DFT results

- cotunnite-type CaH$_{2}$, barium dopant on a calcium site, site fraction 1/8: PBEsol substitution energy E$_{sub}$ 0.76 eV
- NbW3S8 (Pmm2), As substituting for S (site 3 of 4), 1 in 16: LDA (remark: doubtful: it includes the strain energy of another functional's geometry) substitution energy E$_{sub}$ 2.45 eV
- δ-WN, oxygen dopant on a nitrogen site, site fraction 1/18: PBE (remark: doubtful: it includes the strain energy of another functional's geometry) substitution energy E$_{sub}$ -0.39 eV
- ThCr2Si2-type BaRh2As2 (I4/mmm), P substituting for As, 1 in 10: PET-OMat-S (machine-learned potential) substitution energy E$_{sub}$ -0.44 eV
- InAl$_{3}$C$_{3}$ (P-6m2, No. 187), arsenic dopant on a carbon site (4-fold site), site fraction 1/12: SCAN (remark: doubtful: it includes the strain energy of another functional's geometry) substitution energy E$_{sub}$ -1.00 eV
- MnFe$_{2}$Al (I4/mmm, No. 139), tungsten dopant on a manganese site, site fraction 1/8: SevenNet-l3i5 (machine-learned potential) substitution energy E$_{sub}$ -0.17 eV
- CdZnSe$_{2}$ (P6$_{3}$mc, No. 186), phosphorus dopant on a selenium site (next to 1 Cd and 3 Zn), (0001) biaxial strain ε$_{∥}$ = -1.5% (ordered-cell indexing), 1 of 16 sublattice sites: PBEsol substitution energy E$_{sub}$ 1.73 eV
- YSc$_{2}$N$_{3}$ (Pmmm, No. 47), lead dopant on an yttrium site, site fraction 1/4: PBEsol substitution energy E$_{sub}$ 6.10 eV
- LiPd$_{2}$Sn (Fm-3m, No. 225), iron dopant on a palladium site, site fraction 1/16: PBEsol substitution energy E$_{sub}$ 1.65 eV
- Al$_{5}$P$_{4}$As (R3m, No. 160), sulfur dopant on a phosphorus site (site 1 of 4), site fraction 1/12: MACE-MPA-0 (machine-learned potential) substitution energy E$_{sub}$ -0.27 eV
- Al$_{4}$P$_{3}$As (Amm2, No. 38), mercury dopant on an aluminum site (next to 4 P), -1.2% (001) epitaxial strain, dopant fraction 1/16: LDA substitution energy E$_{sub}$ 2.17 eV
- Mg$_{2}$Pd$_{3}$O$_{8}$ (P6$_{3}$mc, No. 186), copper dopant on a palladium site, site fraction 1/6: PBEsol substitution energy E$_{sub}$ 0.67 eV
- LiBiPb2O6 (R3), Zr substituting for Pb (site 2 of 2), 1 in 6: SevenNet-0 (machine-learned potential) substitution energy E$_{sub}$ -7.07 eV
- Zn2BVAs4 (I-4), Si substituting for B, 1 in 4: LDA (remark: doubtful: it includes the strain energy of another functional's geometry) substitution energy E$_{sub}$ -0.82 eV
- GeSc$_{2}$Se$_{2}$Te$_{2}$ (R3m, No. 160), chlorine dopant on a selenium site (3-fold site), site fraction 1/8: LDA (remark: doubtful: it includes the strain energy of another functional's geometry) substitution energy E$_{sub}$ -0.84 eV
- CdInAlO4 (R3m), Ga substituting for Al, 1 in 4: PBE substitution energy E$_{sub}$ 2.66 eV